First-principles data

Tersoff (force field) gives ordered Ge₀.₂₅Si₀.₇₅ (P3m1) (at 0.5 GPa) a frequency of the lowest Γ-point optical mode (negative values denote imaginary frequencies) of 144.2 1/cm.
PET-OMAD-S (machine-learned potential) predicts that Sr₃PSb (Pmm2) has a frequency of the lowest Γ-point optical mode (negative values denote imaginary frequencies) of 61.28 1/cm.
r²SCAN gives tellurium-I (+3.6% uniaxial strain along [0001], other dimensions held) a frequency of the lowest Γ-point optical mode (negative values denote imaginary frequencies) of 75.08 1/cm.
BLYP gives cubic disilver oxide (-1.5% biaxial strain in the (001) plane) a frequency of the lowest Γ-point optical mode (negative values denote imaginary frequencies) of 24.27 1/cm.
MACE-MPA-0 (machine-learned potential) gives KPbAs (P6₃/mmc) a frequency of the lowest Γ-point optical mode (negative values denote imaginary frequencies) of -51.14 1/cm.
PET-MAD-S 1.6 (machine-learned potential) predicts that InGa2Al3Sb6 (P31m) has a frequency of the lowest Γ-point optical mode (negative values denote imaginary frequencies) of 45.14 1/cm.
PET-OMAD-S (machine-learned potential) predicts that a sheet of GeTe has a frequency of the lowest Γ-point optical mode (negative values denote imaginary frequencies) of 55.26 1/cm.
GGA-PBE gives HfSnSi₂O₈ (I-4m2) a frequency of the lowest Γ-point optical mode (negative values denote imaginary frequencies) of 141.9 1/cm.
CHGNet 0.3.0 (machine-learned potential) gives GaBAs₂ (R3m) (+2% biaxial strain in the (10-10) plane) a frequency of the lowest Γ-point optical mode (negative values denote imaginary frequencies) of 10.72 1/cm.
PET-OMat-S (machine-learned potential) gives SrIn₂Ag (P4/mmm) (+3% uniaxial strain along [100], other dimensions held) a frequency of the lowest Γ-point optical mode (negative values denote imaginary frequencies) of 59.32 1/cm.
GGA-PBEsol predicts that Mg₂AsI (R3m) has a frequency of the lowest Γ-point optical mode (negative values denote imaginary frequencies) of 39.84 1/cm.
GFN1-xTB (tight binding) predicts that SnSi₅ (P3m1) has a frequency of the lowest Γ-point optical mode (negative values denote imaginary frequencies) of 51.65 1/cm.
GGA-PBE gives a nanosheet of ordered GaTe₀.₅Se₀.₅ a frequency of the lowest Γ-point optical mode (negative values denote imaginary frequencies) of 48.16 1/cm.
GGA-PBEsol predicts that a nanosheet of TaSe₂ (tantalum(IV) selenide) has a frequency of the lowest Γ-point optical mode (negative values denote imaginary frequencies) of 133.8 1/cm.
MACE-MPA-0 (machine-learned potential) gives Fe₂Pt₃Ni₃ (P4mm) a frequency of the lowest Γ-point optical mode (negative values denote imaginary frequencies) of 95.45 1/cm.
GGA-PBE gives corundum-type diindium trioxide (-1% biaxial strain in the (0001) plane) a frequency of the lowest Γ-point optical mode (negative values denote imaginary frequencies) of 118.2 1/cm.
SevenNet-l3i5 (machine-learned potential) gives Hf₂N (dihafnium nitride) (P4₂/mnm) (+3.6% biaxial strain in the (001) plane) a frequency of the lowest Γ-point optical mode (negative values denote imaginary frequencies) of 26.38 1/cm.
PBE+D3(BJ) predicts that ordered GaTe₀.₂₅Se₀.₂₅S₀.₅ (P3m1) (+1.6% biaxial strain in the (0001) plane, other dimensions held) has a frequency of the lowest Γ-point optical mode (negative values denote imaginary frequencies) of 19.90 1/cm.
DFT-LDA predicts that WMoS2Te2 (P-6m2) has a frequency of the lowest Γ-point optical mode (negative values denote imaginary frequencies) of 32.47 1/cm.
SevenNet-l3i5 (machine-learned potential) gives AuGaOS (P3m1) a frequency of the lowest Γ-point optical mode (negative values denote imaginary frequencies) of -38.13 1/cm.
GGA-PBEsol predicts that YTaO₄ (yttrium orthotantalate) (Cmmm) has a frequency of the lowest Γ-point optical mode (negative values denote imaginary frequencies) of -97.74 1/cm, an average high-frequency dielectric constant of 4.916 and a long-wavelength refractive index n∞ averaged over polarisation directions of 2.217.
GGA-PBEsol gives anatase TiO2 (I41/amd) (-2.4% uniaxial strain along [001]) a frequency of the lowest Γ-point optical mode (negative values denote imaginary frequencies) of 128.1 1/cm.
PET-OMat-S (machine-learned potential) predicts that spinel MnIn₂O₄ (+0.75% biaxial strain in the (001) plane) has a frequency of the lowest Γ-point optical mode (negative values denote imaginary frequencies) of 76.84 1/cm.
SevenNet-0 (machine-learned potential) predicts that Co₃RuSiGe (Pm) has a frequency of the lowest Γ-point optical mode (negative values denote imaginary frequencies) of 64.25 1/cm.
MACE-MPA-0+D3(BJ) (machine-learned potential) predicts that GaN (gallium mononitride) (+1.5% biaxial strain in the (11-20) plane) has a frequency of the lowest Γ-point optical mode (negative values denote imaginary frequencies) of 134.0 1/cm.
GGA-PBE predicts that GaAl₂N₃ (Immm) has a frequency of the lowest Γ-point optical mode (negative values denote imaginary frequencies) of 182.6 1/cm.
GGA-PBEsol gives a nanosheet of PbSe (lead monoselenide) (+0.5% uniaxial strain in its plane, at right angles to a shortest lattice vector) a frequency of the lowest Γ-point optical mode (negative values denote imaginary frequencies) of 35.64 1/cm.
optB88-vdW predicts that CaC2-type lutetium dicarbide has a frequency of the lowest Γ-point optical mode (negative values denote imaginary frequencies) of 318.3 1/cm.
r²SCAN gives CsCl-type MgPd (+3% uniaxial strain along [001], other dimensions held) a frequency of the lowest Γ-point optical mode (negative values denote imaginary frequencies) of 228.7 1/cm.
r²SCAN predicts that Cu3Au-type TaIr₃ (+2.25% biaxial strain in the (001) plane, other dimensions held) has a frequency of the lowest Γ-point optical mode (negative values denote imaginary frequencies) of 100.1 1/cm.
r²SCAN gives L12 ScPt3 (Pm-3m) a frequency of the lowest Γ-point optical mode (negative values denote imaginary frequencies) of 121.0 1/cm.
DFT-LDA predicts that ordered Mg₀.₅Zn₀.₅Se (R-3m) has a frequency of the lowest Γ-point optical mode (negative values denote imaginary frequencies) of 72.08 1/cm.